ωB97M-V/C-PCM//B3LYP-D4 predicts that Ga–O bond cleavage in Ga(OH)2(H2O)-OGa(OH)2(H2O) (a cluster model of Ga2O3) by HF together with H3O⁺ in aqueous solution (3 further explicit waters, etchant at 1 mol/L, its parts already together, a path on which the metal first binds the new group) (remark: this method missed its lab check; the change with temperature is unreliable; the metal has fewer neighbors than in many solids, so may react far more easily than its film; the metal may hold too few waters; ωB97M-V's barriers on metals are below measured ones; forms with a further bridge, which can be much lower, were left out) has a decadic logarithm of the Eyring–Polanyi rate per bond in s⁻¹ at 80 °C with the pre-formed etchant complex at 1 mol dm⁻³ of 3.8.

ωB97M-V/C-PCM//B3LYP-D4 gives the aqueous cleavage of the Si-C bond of Si(OH)2F-CH3 (a cluster model of a low-k organosilicate) by acid hydrolysis with H3O⁺ (3 further explicit waters, etchant at 1 mol/L, associative path) (remark: this method missed its lab check; the change with temperature is unreliable; probably too high, as the hydronium must stay beside the bond) a common logarithm of the transition-state theory (TST) rate per bond per second in 1 molar etchant at 80 °C of -18.1 and a common logarithm of the transition-state theory (TST) rate per bond per second in 1 molar etchant at 160 °C of -14.3.

DLPNO-CCSD(T)/CBS//B3LYP-D4 plus ωB97M-V/SMD solvation gives the aqueous cleavage of the Si-Si bond of Si(OH)3-SiH2BH3⁻ (a cluster model of boron-doped silicon) by HF (3 further explicit waters, etchant at 1 mol/L, associative path) (remark: this method missed its lab check; the change with temperature is unreliable) a common logarithm of the transition-state theory (TST) rate per bond per second in 1 molar etchant at 80 °C of -15.5.

r2SCAN-D4/SMD//B3LYP-D4 predicts that Ga–O bond cleavage in Ga(OH)F(H2O)-OGa(OH)2(H2O) (a cluster model of Ga2O3) by HF together with H3O⁺ in aqueous solution (3 further explicit waters, etchant at 1 mol/L, its parts already together, a path on which the metal first binds the new group) (remark: this method missed its lab check; the change with temperature is unreliable; the metal has fewer neighbors than in many solids, so may react far more easily than its film; the metal may hold too few waters; ωB97M-V's barriers on metals are below measured ones; forms with a further bridge, which can be much lower, were left out) has a decadic logarithm of the Eyring–Polanyi rate per bond in s⁻¹ at 80 °C with the pre-formed etchant complex at 1 mol dm⁻³ of 7.1.

r2SCAN-D4/SMD//B3LYP-D4 gives the aqueous cleavage of the Si-Si bond of Si(SiH3)(NH2)(OH)-SiH3 (a cluster model of silicon with nitrogen) by OH⁻ (3 further explicit waters, etchant at 1 mol/L, associative path) (remark: this method missed its lab check; the change with temperature is unreliable) a common logarithm of the transition-state theory (TST) rate per bond per second in 1 molar etchant at 80 °C of 5.0.

ωB97M-V/C-PCM//B3LYP-D4 gives the aqueous cleavage of the Si-O bond of Si(OH)-O at a bridgehead of the cage Si(OSiH2O)3SiH (a cluster model of SiO2) by HF with H3O⁺ (3 further explicit waters, etchant at 1 mol/L, its parts already together, associative path) (remark: this method missed its lab check; the change with temperature is unreliable) a decadic logarithm of the Eyring–Polanyi rate per bond in s⁻¹ at 80 °C with the pre-formed etchant complex at 1 mol dm⁻³ of -1.1.

PBE0-D3(BJ)/SMD//B3LYP-D4 predicts that Nb–O bond cleavage in NbO(OH)2-ONbO(OH)2 (a cluster model of Nb2O5) by H3PO4 in aqueous solution (3 further explicit waters, etchant at 1 mol/L, a path on which the metal first binds the new group) (remark: this method missed its lab check; the change with temperature is unreliable; rough, as its top isn't a saddle; the metal has fewer neighbors than in many solids, so may react far more easily than its film; the metal may hold too few waters; ωB97M-V's barriers on metals are below measured ones; forms with a further bridge, which can be much lower, were left out) has a common logarithm of the transition-state theory (TST) rate per bond per second in 1 molar etchant at 80 °C of 7.0 and a common logarithm of the transition-state theory (TST) rate per bond per second in 1 molar etchant at 160 °C of 8.0.

LC-ωPBE-D3(BJ)/SMD//B3LYP-D4 gives the aqueous cleavage of the Ge-H bond of GeH2(SiH3)-H (a cluster model of SiGe) by OH⁻ (3 further explicit waters, etchant at 1 mol/L, direct path with no adduct) (remark: this method missed its lab check; the change with temperature is unreliable; ωB97M-V's barriers for Ge and SiGe are far above those from measured etch rates) a common logarithm of the transition-state theory (TST) rate per bond per second in 1 molar etchant at 80 °C of -7.3.